Computed values

1. Am2CrGa6 [Fm-3m]: r²SCAN imaginary part of the dielectric constant due to interband transitions at 0.5 eV 76, imaginary part of the dielectric constant due to interband transitions at 0.75 eV 30, imaginary part of the dielectric constant due to interband transitions at 1 eV 26, imaginary part of the dielectric constant due to interband transitions at 1.25 eV 28, imaginary part of the dielectric constant due to interband transitions at 1.5 eV 28, imaginary part of the dielectric constant due to interband transitions at 2 eV 23